DFT results

formula, space group, case, functional, result
tetragonal Rb2InGaTe4, "I-42m, tetragonal", "temperature: 600, bands: hse06, carriers: electrons, doping: 19", phonons at Γ and the response to a field (r2SCAN+rVV10), static relative permittivity supplied to AMSET 9.3; effective polar optical phonon energy ħω_po 18 meV
Pd4Cu3H3, I4mm, spin-orbit: if heavy, r2SCAN with the coupling to phonons, "γ (r2SCAN, with SOC correction if any) 6.45 mJ/(mol K²)"
tetragonal Pt4HgZn3, "P4/mmm, tetragonal", -, "phonons alone in PBEsol, at 300 K, with spin-orbit coupling", "phonon-limited electrical resistivity at 300 K including spin-orbit coupling 4.60 uOhm cm; electron MFP at 300 K, SOC included 28.1 nm"
orthorhombic Nb2Zn3Ga3, "Fmmm, orthorhombic", -, r²SCAN, elastic shear modulus 82 GPa; elastic modulus 206 GPa
trigonal Sm2O2(O2), "P-3m1, trigonal", -, r²SCAN, formation energy per atom -3.03 eV/atom
MgSn2WO6, R3, -, r²SCAN, D_calc 5.46 g cm⁻³; E_hull (compound itself excluded from the hull) 74 meV/atom; cohesive energy 5.40 eV/atom
L10 MnIr, -, -, r²SCAN, ρλ product 10.6 10⁻¹⁶ Ω m²; resistivity–mean free path product along the most favorable axis 9.2 10⁻¹⁶ Ω m²; product of bulk resistivity and mean free path along the least favourable axis 15.5 10⁻¹⁶ Ω m²; current spin polarization (I_maj − I_min)/(I_maj + I_min) 0.00 %
RuOsB2, P-6m2, -, r²SCAN, elastic shear modulus 215 GPa; elastic modulus 535 GPa
orthorhombic AgGe2P3 (110), "Cmc21, orthorhombic", -, r²SCAN, E_vac − E_VBM 4.68 eV
cubic Cs2Sn2O3, "I213, cubic", -, HSE06, calculated band gap 2.14 eV
tetragonal CaLaY2Te4, "P4/mmm, tetragonal", -, r2SCAN+rVV10, net magnetic moment μ 0.00 Bohr magnetons per atom
monoclinic InVO4, "P21/m, monoclinic", temperature: 300, HSE06, "lattice thermal conductivity (LTC) along the highest-LTC direction, HSE06-BTE, 300 K 9.25 W/m·K; isotopically pure mean κL at 300 K (HSE06, BTE) 6.10 W/m·K; relative weight of the four-phonon channel in the scattering of phonons that carry heat, from HSE06-based Boltzmann transport at 300 K 7.6 %; κ-weighted median phonon MFP (HSE06, BTE, 300 K) 19.1 nm; κ_lat (a axis, 300 K, HSE06 BTE) 5.07 W/m·K; bb component of the lattice thermal conductivity tensor at 300 K (BTE with HSE06 force constants) 9.25 W/m·K"
rhombohedral PbBiTe2, "R-3m, rhombohedral", -, r²SCAN, average volume per atom 33.9 A^3/atom
orthorhombic MgTiB4, "Pmmm, orthorhombic", -, r²SCAN, net magnetic moment μ 0.00 Bohr magnetons per atom
tetragonal Mg5Cd2Ga (112), "I4/mcm, tetragonal", -, r²SCAN, vacuum work function 3.83 eV
orthorhombic ZnTa2O6, "Pbcn, orthorhombic", -, r²SCAN, net magnetic moment μ 0.00 Bohr magnetons per atom